Calculated properties

Cd4As3P5 (P1) was studied in r2SCAN, where its electron effective mass m* equals 0.53 m0.
Within r2SCAN, Fr4Na3LiTe4 (I-42m) is found to have an electron effective mass m* of 0.22 m0.
the magnesium cadmium sulfide MgCdS₂ (Cm) was studied in PBEsol, where its electron effective mass m* equals 0.20 m0.
the strontium technetium oxide SrTcO₃ (C2/m) was studied in PBEsol, where its electron effective mass m* equals 1.57 m0.